Simulation summary

HfO2/SiO2 on Si0.75Ge0.25(001) strained to Si, Si atom (bonded to 1 O at 1.64 Å, 1 P at 2.33 Å and 2 Si at 2.33 to 2.35 Å; bonded to the added P; 0.7 Å into the Si0.75Ge0.25 from the Si0.75Ge0.25/SiO2 interface at the channel's lower face) at a Si dangling bond (backed by two Ge and one Si) with P in place of the Si (charge 0; 0.5 Å into the Si0.75Ge0.25 from the Si0.75Ge0.25/SiO2 interface at the channel's lower face) in a stack
functional: PBEsol ΔSCF on HSE06 geometries
remark: atoms' shifts narrowly missed their lab check; one small model of the interface; the alloy is an ordered stand-in; the frozen core made Si's shifts 12% too large in test molecules
XPS binding-energy shift of Si 2p from the same atom's defect-free value: 0.14 eV
ΔEB^initial(Si 2p) vs. the same atom without the defect: 0.15 eV
final-state relaxation contribution to the Si 2p BE shift vs. the same atom with no defect: -0.01 eV